Simulation summary

[HSE06] zinc-blende HgSe (F-43m), Sn substituting for Se, 6.25% Sn (remark: doubtful: a hybrid seldom loses a moment, so this one has probably kept a false state from its start): calculated widest gap near the Fermi level = 0.237 eV, calculated gap between filled and empty levels = 0.000 eV, net spin moment of the cell = 0.000 μB, largest spin moment on one atom = 0.000 μB [experiment: undoped HgSe (F-43m): band gap 0.0 eV (zero-gap material)]
[r2SCAN+SOC] (100) tetragonal B2 Ta2 W1 surface (P4/mbm), film thickness 18.2 Å: calculated band gap = 0.00 eV